Within a learned potential (on structures that it relaxed and DFT didn't), NiGa2O4 (Imma) (ion: Cu, by: interstitial, directions: 1) is found to have a migration barrier for interstitial Cu along the easiest path, by a learned potential of 0.549 eV. Within r²SCAN, monoclinic ZrV<sub>2</sub>Se<sub>4</sub> (No. 8) is found to have a largest atomic moment of 2.28 μB, a magnetisation of 0.00 T and a lead of parallel spins over the best other order of -130 meV per magnetic atom. the orthorhombic MnB<sub>4</sub> (101) surface (No. 58) was studied in r²SCAN (remark: on (101), with the saddle 0.07 eV below the gas), where its barrier to splitting gaseous H2O in r2SCAN equals 0.00 eV. orthorhombic GaAl<sub>4</sub>Sb<sub>5</sub> (No. 44) was studied in G0W0 with spin-orbit coupling, where its calculated band gap equals 1.57 eV. Measurements on Al0.8Ga0.2Sb (alloy, F-43m) find a band gap of 1.49 eV (300 K, cast ingot, p-type 8.6e17 to 2.8e18 cm-3, optical). Within r²SCAN, the monoclinic Ag<sub>2</sub>MgSiS<sub>4</sub> (110) surface (No. 7) is found to have a surface energy of 0.36 J/m2. tetragonal CuBe<sub>2</sub>GaS<sub>4</sub> (No. 121) was studied in r²SCAN, where its density equals 3.53 g/cm³, its energy above competing phases equals 27 meV/atom and its cohesive energy equals 4.21 eV/atom. the tetragonal CuGa<sub>2</sub>AsTe<sub>2</sub> (101) surface (No. 119) was studied in r²SCAN (remark: may be polar), where its surface energy equals 0.54 J/m2. monoclinic Na<sub>2</sub>BeB<sub>2</sub>O<sub>5</sub> (No. 15) was studied in r²SCAN, where its magnetic moment equals 0.00 μB/atom. LiSr2NH2 (Pnma) was studied in r²SCAN, where its bulk modulus equals 35 GPa. monoclinic RbZnBr<sub>3</sub> (No. 15) was studied in HSE, where its calculated band gap equals 4.29 eV. the weberite-type Ca<sub>2</sub>Sb<sub>2</sub>O<sub>7</sub> (011) surface was studied in r²SCAN (remark: may be polar), where its surface energy equals 1.68 J/m2. B33 ZrNi (Cmcm) was studied in r²SCAN, where its magnetic moment equals 0.00 μB/atom. rhombohedral Fe<sub>2</sub>Rh<sub>2</sub>Ga (No. 166) was studied in r²SCAN, where its largest atomic moment equals 3.14 μB, its magnetisation equals 1.30 T, its size of the spin polarisation at Fermi level equals 26 % and its lead of parallel spins over the best other order equals 132 meV per magnetic atom. PbMg8Hg3Se12 (P1) was studied in HSEsol, where its calculated band gap equals 1.52 eV. Within r2SCAN with the RPA's correction, a neutral missing oxygen atom in monoclinic Pb<sub>2</sub>Mg(BO<sub>3</sub>)<sub>2</sub> (No. 12) is found to have an energy of a vacancy of O with the RPA's correction of 5.61 eV. Hf3CN2 (Immm) was studied in GGA-PBEsol, where its formation energy equals -1.64 eV/atom. Within r²SCAN, Sr5Si2P (I4/mcm) (remark: the magnetic order is undecided) is found to have a largest atomic moment of 0.05 μB, a magnetisation of 0.05 T and a size of the spin polarisation at Fermi level of 22 %. orthorhombic BaSBr (No. 71) was studied in r²SCAN, where its volume equals 35.6 Å³/atom. the tetragonal AgCuZnSiTe<sub>4</sub> (101) surface (No. 82) was studied in r²SCAN, where its surface energy equals 0.35 J/m2. Hydrogen at an interstitial site in tetragonal AgHg<sub>2</sub>AlS<sub>4</sub> (No. 121) was studied in a hydrogen-like model (on r2SCAN's band mass) (remark: a hydrogen-like estimate), where its defect's donor level, below the conduction-band bottom equals 0.01 eV and its defect's deepest level, from the nearer band edge equals 0.01 eV. the cubic AgGa<sub>5</sub>O<sub>8</sub> (100) surface (No. 216) was studied in r²SCAN, where its ionization potential equals 5.25 eV. Within HSE, cubic Cd<sub>3</sub>ZnSe<sub>4</sub> (No. 215) is found to have a calculated least direct gap of 1.66 eV. Within RPA on RPBE's orbitals, for r2SCAN+rVV10's lowest face, B4 MgSe is found to have a surface energy by the RPA of 0.56 J/m². Within HSE, rhombohedral NaInO<sub>2</sub> (No. 166) is found to have a formation energy of -1.68 eV/atom.